Simulation summary

Pb₂In₂O₅ (P4/mmm, tetragonal) | SCAN+rVV10 | directionally averaged hole effective mass (harmonic mean) 0.917 m0
BeHg2TeSe2 (Cmc21) | optPBE-vdW (remark: doubtful: the gap is so narrow that the bands may be inverted) | directionally averaged hole effective mass (harmonic mean) 0.255 m0
BaCu₂TiO₃Se (P1, triclinic) | PBEsol (remark: doubtful) | directionally averaged hole effective mass (harmonic mean) 3.490 m0
Cu4TiSe4 (I-42m) | r2SCAN (remark: doubtful) | directionally averaged hole effective mass (harmonic mean) 1.204 m0
Mg2CdHgZnS5 (Cm) | BLYP+D3(BJ) (remark: doubtful) | directionally averaged hole effective mass (harmonic mean) 0.511 m0
Ca₃ZnO₄ (I4/mmm, tetragonal) | TASK (remark: doubtful) | directionally averaged hole effective mass (harmonic mean) 1.460 m0
CsRbLi₄F₆ (Cmmm, orthorhombic) | PBEsol (remark: doubtful) | directionally averaged hole effective mass (harmonic mean) 1.343 m0
KAg₂PO₃S (Cm, monoclinic) | GAM | directionally averaged hole effective mass (harmonic mean) 1.682 m0
ordered AgZnAl₀.₅In₀.₅Se₃ (P1, triclinic) | r2SCAN (remark: doubtful) | directionally averaged hole effective mass (harmonic mean) 0.912 m0
Ca₆SSe₅ (C2/m, monoclinic) | r2SCAN | directionally averaged hole effective mass (harmonic mean) 0.445 m0 | highest zone-center phonon frequency of the computed cell 260.7 cm^-1
LiAgBiAsO₆ (R3, rhombohedral) | sX-LDA (remark: doubtful) | directionally averaged hole effective mass (harmonic mean) 2.203 m0
BeCN₂ (I4̄m2, tetragonal) | optB86b-vdW (remark: doubtful) | directionally averaged hole effective mass (harmonic mean) 0.769 m0